Simulation summary

corundum (Al2O3), pair made of a C-for-O substitution and a C-for-O substitution (C_O–C_O), charge -2, C1 symmetry, atom: the defect's C with the longer distance to its nearest Al, with 4 Al and 1 C as neighbours by r2SCAN => ω_E (stiffest axis, all other atoms clamped) 918 cm⁻¹, ν̃_E (intermediate-stiffness axis, all other atoms fixed) 756 cm⁻¹, Einstein wavenumber along the softest principal axis (all other atoms fixed) 496 cm⁻¹
Si, pair made of Al at a substitutional site and Cu in an interstitial position (Al_Si–Cu_i), charge 0, C3v symmetry, atom: the defect's Al, with 4 Si and 1 Cu as neighbours by HSE06 at r2SCAN's lattice => Einstein frequency along the stiffest axis (all other atoms fixed, 64-site supercell, single k-point) 442 cm⁻¹
monoclinic HfO2 [P21/c], C on O's site next to Mg on Hf's site, charge +2, at a 3-fold site of O, C1 symmetry, atom: the defect's C, with 2 O, 1 Mg and 2 Hf as neighbours by r2SCAN => ω_E (stiffest axis, all other atoms clamped) 1059 cm⁻¹, ν̃_E (intermediate-stiffness axis, all other atoms fixed) 889 cm⁻¹, Einstein wavenumber along the softest principal axis (all other atoms fixed) 528 cm⁻¹
α-quartz SiO2 [P3221], N on O's site next to Zr on Si's site, charge +1, C1 symmetry, atom: the defect's N, with 1 O, 1 Si and 1 Zr as neighbours by HSE06 at r2SCAN's lattice (remark: the structure may be metastable in r2SCAN) => ω_E (stiffest axis, all other atoms clamped) 927 cm⁻¹